DFT results

Cs₃TeSe (#174), neutral cesium vacancy, under cesium-rich conditions
functional: r²SCAN+rVV10
formation energy E_f: 2.9 eV

(111̄) Ba₂YF₇ surface (#15)
functional: DFT (r2SCAN)
surface formation energy: 0.5 J/m²

Hf₃SnO₈ (#15)
functional: r²SCAN, of the electrons alone, at long wavelengths
birefringence: 0.070
index of refraction (n): 2.075

Ba2CuGaS4 (I-4), (211) surface
functional: DFT (r2SCAN)
remark: perhaps lowered by a distortion
surface formation energy: 0.5 J/m²